When TaN(100) [Fm-3m] deposited on TaMoN(001) [P4/nmm] is calculated with r2SCAN+rVV10, the work per unit area to separate the interface into two free surfaces is 3.53 J m⁻², the shortest interatomic distance across the interface is 2.24 Å and the contact potential difference Φ(TaN) − Φ(TaMoN) is 0.396 eV. We ran r2SCAN+rVV10 with HSE06 band edges on TbN(100) [Fm-3m] on a GeAsSe(001) [Pnna] substrate (remark: 4f levels left out) and found that its valence band offset ΔE_v (positive if lower in GeAsSe) is 1.32 eV and its conduction band offset ΔE_c (positive if lower in GeAsSe) is -0.230 eV. When the (110) ordered Hf0.75Zr0.25O2 surface (P2) is calculated with r2SCAN meta-GGA, the specific surface energy is 1.62 J m⁻². We ran r2SCAN+rVV10 on P4/nmm SnO(001) on P4mm PbTiO3(210) and found that its work per unit area to separate the interface into two free surfaces is 0.601 J m⁻², its shortest interatomic distance across the interface is 2.87 Å and its interface dipole potential step ΔV is -0.174 eV. When Cd4Te2SeS (I-4) is calculated with r2SCAN meta-GGA, the volume is 30.9 Å³ per atom. When P63/mmc Re(0001) on P-62m CaAgP(10-10) is calculated with r2SCAN+rVV10, the shortest interatomic distance across the interface is 2.40 Å and the interface dipole potential step ΔV is 1.64 eV. When InSb(110) [F-43m] on a TiS3(10-1) [P21/m] substrate is calculated with r2SCAN+rVV10 with HSE06 band edges, the valence band offset ΔE_v (positive if lower in TiS3) is 0.518 eV. We ran r2SCAN+rVV10 on FePt(100) [P4/mmm] deposited on YAlO3(001) [Pnma] (remark: this method failed a lab check: work of separation) and found that its work per unit area to separate the interface into two free surfaces is 1.66 J m⁻². When ThIr5(10-10) [P6/mmm] deposited on Ru(10-10) [P63/mmc] is calculated with r2SCAN+rVV10, the work per unit area to separate the interface into two free surfaces is 5.61 J m⁻², the shortest interatomic distance across the interface is 2.66 Å and the contact potential difference Φ(ThIr5) − Φ(Ru) is 0.758 eV. We ran r2SCAN+rVV10 on Pmmn Cu3Ge(100) on Pnma YFeO3(110) and found that its shortest interatomic distance across the interface is 1.88 Å and its interface dipole potential step ΔV is 0.465 eV. We ran r2SCAN+rVV10 with HSE06 band edges on C(0001) [P63/mmc]/ZnSiAs2(110) [I-42d] (remark: this method failed a lab check: a barrier's change between two metals on one substrate) and found that its n-type Schottky barrier is 1.01 eV and its p-type Schottky barrier is 0.685 eV. When Fm-3m BaSe(100) on P212121 BaSiO3(001) is calculated with r2SCAN+rVV10, the work per unit area to separate the interface into two free surfaces is 0.432 J m⁻², the shortest interatomic distance across the interface is 2.68 Å and the interface dipole potential step ΔV is 0.895 eV. We ran r2SCAN+rVV10 on MoSe2(0001) [P63/mmc] deposited on ZnTe(110) [F-43m] and found that its work per unit area to separate the interface into two free surfaces is 0.211 J m⁻², its shortest interatomic distance across the interface is 3.61 Å and its interface dipole potential step ΔV is 0.0776 eV. We ran r2SCAN+rVV10 with HSE06 band edges on LuRh2(110) [Fd-3m]/LaCrO3(001) [Pnma] (remark: this method failed a lab check: a barrier's change between two metals on one substrate) and found that its n-type Schottky barrier is 1.75 eV and its p-type Schottky barrier is 2.65 eV. When P-6m2 NbN(10-10) on Pnnm FeSe2(101) is calculated with r2SCAN+rVV10, the shortest interatomic distance across the interface is 2.86 Å and the interface dipole potential step ΔV is 0.573 eV. We ran r2SCAN+rVV10 on HfH2(101) [I4/mmm] deposited on SiO2(100) [P41212], lattice match 2 and found that its shortest interatomic distance across the interface is 1.95 Å.